Computed values

MACE-MPA-0 (machine-learned potential) gives GeSi9 (space group I-4) a min. optical phonon freq. at Γ (imag. as negative) of 147.4 cm^-1. PET-OMat-S (machine-learned potential) gives Y2PdCdSn4 (space group P4/mmm, #123) a min. optical phonon freq. at Γ (imag. as negative) of 45.85 cm^-1. PBEsol gives K2Na2OI2 (space group I4/mmm) (+1.2% biaxial strain in the (001) plane) a mean in-plane stress σ_∥ (positive = tensile) of 0.352 GPa. MACE-MPA-0 (machine-learned potential) predicts that ordered In0.5Ga0.25Al0.25N (space group P-42m, #111) has a K_0 of 132 GPa.